monoclinic hafnium oxide, Ir_Hf defect, net magnetization 0 μB (q = -5), 1 μB (q = -6), metastable geometry for q = -5; r2SCAN (remark: the same atoms are lower as another defect; an unsure charge correction; one charge would lose its carrier to a band; such energies were too low in their lab check); vertical photoionization energy (electron release from charge -6): 1.16 eV
gaseous SiFCl2, name: dichlorofluorosilyl radical; B2GP-PLYP-D3(BJ)//ωB97X-D3(BJ); adiabatic ionization energy: 8.13 eV; adiabatic electron affinity: 2.72 eV
gas-phase dissociation ZrCp(OH)2 → Zr(OH)2 + Cp; B2GP-PLYP-D3(BJ)//ωB97X-D3(BJ) (remark: not checked against measurements; a ground state's spin is unsure); bond dissociation energy at 0 K: 4.75 eV
Cl at an interstitial site in low-density amorphous InGaZnO4, ρ = 4.75 g cm⁻³, site with chloride when q = -1, Cl–Zn and Cl–In bond lengths 2.60 and 2.65 Å respectively, n-type limit with E_F at the CBM, vs. 1/2 Cl2; HISS (remark: a learned potential made the glass; not checked against measurements; one site in one model); formation energy (charge -1): -1.77 eV
the aqueous cleavage of the Si-Si bond of SiH2(SiH3)-SiH3 (a cluster model of silicon) by water (helped by NH3), 3 further explicit waters, etchant at 1 mol/L, associative path; LC-ωPBE-D3(BJ)/SMD//B3LYP-D4 (remark: this method missed its lab check); Gibbs energy of the reactant complex relative to the separated reactants (25 °C): 27.7 kJ/mol; Gibbs energy of the first transition state relative to the separated reactants (Si-O forms, 25 °C): 79.4 kJ/mol; Gibbs energy of the first intermediate relative to the separated reactants (adduct, 25 °C): 74.6 kJ/mol; Gibbs energy of the second transition state relative to the separated reactants (Si-Si breaks, 25 °C): 92.8 kJ/mol; Gibbs energy of the second intermediate relative to the separated reactants (with the bond broken and a new group on the center, 25 °C): 87.3 kJ/mol; Gibbs energy of the third transition state relative to the separated reactants (H transfer, 25 °C): 87.4 kJ/mol
L21 Au2ScAl, no grain boundaries, completely diffuse surface scattering, orientation average; PBEsol + a Boltzmann size-effect model (remark: not checked against measurements; its bulk resistivity comes from a calculation that missed its lab check; the phonons aren't converged; the lattice has imaginary phonons at 295 K in one or more functionals); thin-film resistivity at 295 K (5 nm thick): 49.8 μΩ cm; thin-film resistivity at 295 K (10 nm thick): 44.2 μΩ cm; thin-film resistivity at 295 K (20 nm thick): 41.5 μΩ cm; thin-film resistivity at 295 K (50 nm thick): 40.1 μΩ cm
elementary step CH2CHO* + * → CH2CO* + H* on Ru(0001); r²SCAN+rVV10//rev-vdW-DF2 (remark: the same calculation in rev-vdW-DF2 missed its lab check); activation barrier from the adsorbed reactant: 0.20 eV
the gas-phase reaction [Mg(OSiMe3)2]2 → 2 Mg(OSiMe3)2; ωB97M-V//PBE0-D3(BJ) (remark: not checked against measurements); dissociation enthalpy at 298 K: 273.1 kJ/mol; Gibbs energy of reaction at 298 K and 1 bar: 210 kJ/mol; Gibbs energy of reaction at 500 K and 1 bar: 164 kJ/mol; Gibbs energy of reaction at 700 K and 1 bar: 119 kJ/mol